{"compound": "monoclinic HfO2", "space_group": "P21/c", "system": "Ta on Hf's site next to interstitial N, in its lowest form at each charge", "method": "DFT (r2SCAN)", "remark": "the pair may not be bound; the supercell may bias an open shell's anisotropy; not checked against measurements", "slope of the formation energy with tensile biaxial strain in the (001) plane (charge +3, Fermi level at the valence band top) [meV/%]": -28, "slope of the formation energy with tensile strain under uniaxial stress along [100] (charge +3, Fermi level at the valence band top) [meV/%]": 70}